r²SCAN run on LaAu4Zn6 [No. 187] finished: atomic volume = 18.0 Å^3/atom
r2SCAN+rVV10 run on BaIrAl3 [No. 74] finished: magnetic moment = 0.00 Bohr magnetons per atom
r²SCAN run on Ti2W(01-11) surface [No. 164] (remark: on (01−11), next to Ti and W) finished: E_ads(dissociated H2O, adjacent fragments, r2SCAN) = -3.20 eV
r2SCAN+rVV10 run on fcc La(1 1 1) surface [No. 225] finished: surface energy = 0.87 J/m2
r²SCAN run on HfZrC2 [No. 166] finished: modulus of rigidity = 183 GPa, E-modulus = 437 GPa
r2SCANh run on ZnV3O7 [No. 62] finished: theoretical minimum direct band gap = 2.63 eV, mass density = 4.13 g/cc, energy relative to the most stable decomposition products = 30 meV/atom
r2SCAN+rVV10 run on YbAu2In(3 3 1) surface [No. 225] finished: surface energy = 1.14 J/m2
the study of adsorption in HSE06+D4 (starting from r2SCAN's structures) run on lanarkite-type Pb2MoO5(1 1 0) surface finished: HSE06-D4 adsorption energy of OH = 1.99 eV
band alignment (HSE06, as a correction to r2SCAN) run on CTGS (Ca3Ga3TaSi2O14), (10-10)-oriented surface finished: conduction-band discontinuity ΔEC relative to cubic SiC at the HSE06 level = 1.40 eV, HSE06 valence band offset (hole barrier) from cubic SiC = 2.23 eV, lower of the HSE06 electron and hole injection barriers from cubic SiC at the lowest-energy surface = 1.40 eV
r²SCAN run on Na6CuGe2 [No. 166] finished: modulus of rigidity = 10 GPa, E-modulus = 26 GPa
r2SCAN+rVV10 run on LiTaWO6 [No. 146] finished: theoretical energy band gap = 3.20 eV
the study of doping limits (r2SCAN, against HSE06's band edges) run on stannite-type Cu2ZnGeS4 finished: depth of the n-type pinning level below the bottom of the conduction band = 0.80 eV, p-type doping limit above the VBM = 0.21 eV, higher of the two doping limits, each measured into the gap from its band edge = 0.80 eV
r²SCAN run on LaGdO2 [No. 141] finished: magnetic moment = 0.00 Bohr magnetons per atom
RPBE run on Ni8GeSi7 [No. 2] finished: H adsorption energy (RPBE) = -0.35 eV, S adsorption energy (RPBE) = -1.47 eV, RPBE adsorption energy of H relative to that of S = 1.12 eV
r²SCAN run on Mg2Ir [I4/mmm] finished: ΔEf = -0.35 eV/atom
r²SCAN run on Sc10In3Sb3 [No. 189] finished: modulus of rigidity = 52 GPa, E-modulus = 127 GPa
r²SCAN run on Mg2B [No. 164] finished: bulk modulus B0 = 68 GPa
r2SCAN+rVV10 run on Pb3Bi2Te6 [No. 166] finished: atomic volume = 34.5 Å^3/atom
DD-r2SCANH with spin-orbit coupling run on RbInTe2 [No. 140] finished: theoretical energy band gap = 1.96 eV
r²SCAN run on La4Mg3Ir2 [No. 10] finished: magnetic moment = 0.00 Bohr magnetons per atom
r²SCAN run on Hf2Ni3Si(20-25) surface [No. 166], spin polarization neglected finished: surface energy = 2.21 J/m2
r²SCAN run on Ti3MoRh [Cmcm] finished: modulus of rigidity = 75 GPa, E-modulus = 190 GPa
r²SCAN run on Dy2SnSe [No. 141] finished: crystal elongation from the Wulff construction = 1.01, Wulff shape flatness = 1, surface energy weighted by Wulff facet area fractions = 0.66 J/m2, E_form (5 nm NP) = -1.308 eV/atom, sphericity of the equilibrium crystal shape = 0.81, relative area of the {001} form in the equilibrium morphology = 33.1 %
r²SCAN run on IrGe [No. 62], Se_i (remark: in a cell of 16 atoms) finished: Eb of one added Se atom = -2.43 eV, excess volume of the cell with one added Se atom over the pristine cell = 25.0 Å3